Calculated properties

| compound | space group | case | functional | remark | energy of defect formation with the Fermi level at the gap centre [eV] |
|---|---|---|---|---|---|
| rhombohedral Bi6TeO12 | R-3, No. 148 | O-site F (F_O), site 18f at 0.04 0.2 0.39, in the growth that favours it most | r²SCAN+rVV10 with HSE06 band edges | - | 0.32 |
| zinc-blende BeSe | F-43m, No. 216 | Se vacancy defect (Vac_Se), in the growth that favours it most | r²SCAN with HSE06 band edges | - | 3.19 |
| defect chalcopyrite HgAl2Se4 | - | Hg vacancy defect (Vac_Hg), in the growth that favours it most | r²SCAN with HSE06 band edges | further charges may be stable | 1.32 |
| Sr2Zn2As3 | C2/m | Ge on As's site, site 4i at 0.11 0 0.96, in the growth that favours it most | r²SCAN with HSE06 band edges | - | 1.10 |
| monoclinic RbBS3 | P21/c, No. 14 | S-site N (N_S), site 4e at 0.06 0.7 0.87, in the growth that favours it most | r²SCAN with HSE06 band edges | - | 2.27 |
| thortveitite-type Mg2P2O7 | - | Mg-site Li (Li_Mg), in the growth that favours it most | r²SCAN with HSE06 band edges | further charges may be stable | -0.39 |
| Zr2N2Se | P63/mmc | interstitial H, in the growth that favours it most | r²SCAN with HSE06 band edges | further charges may be stable | 1.06 |
| rhombohedral CdCN2 | R-3m, No. 166 | native Cd interstitial (Cd_i), in equilibrium with the phases into which the crystal would decompose | r²SCAN with HSE06 band edges | further charges may be stable | 3.12 |
| rhombohedral HgGa4Sb4Te | R3m, No. 160 | Sb vacancy defect (Vac_Sb), site 3a at 0 0 0.05, in the growth that favours it most | r²SCAN+rVV10 with HSE06 band edges | further charges may be stable | 1.56 |
| thoreaulite (SnTa2O6) | - | O-site F (F_O), site 8f at 0.07 0.08 0.59, in the growth that favours it most | r²SCAN with HSE06 band edges | further charges may be stable | 0.34 |
| AgMg2AlTe4 | I-42m | F on Te's site, in the growth that favours it most | r²SCAN+rVV10 with HSE06 band edges | - | 2.31 |
| AgCu2PSe4 | I-42m | interstitial H, in the growth that favours it most | r²SCAN with HSE06 band edges | - | 1.69 |